Computed values

| Compound | Symmetry | System | Functional | Result |
|---|---|---|---|---|
| rhombohedral InSe | - | 2D form, 3 ML | r2SCAN+D3(BJ) | valence band maximum below the vacuum level 5.75 eV |
| VBiS$_{2}$Se$_{2}$ | Pm | 2D form, 2 ML | PBE+D3(BJ) | nearest-neighbor distance averaged over all atoms 2.458 Å; vertical distance between the top and bottom atoms 8.625 Å; avg. interlayer spacing 5.534 Å |
| β-Sn3N4 | P63/m | (0001) surface, 3.4 Å film | HSE06@PBE | EA 4.68 eV |
| W | - | (110) surface slab, ca. 9 Å thick, outermost tungsten exchanged for tantalum | PBEsol | workfunction 4.82 eV |